Computed values

MACE-MPA-0 (machine-learned potential) run on HgCd4STe4 (space group R3m), -0.8% biaxial strain in the (0001) plane finished: volume = 34.3 Å³/atom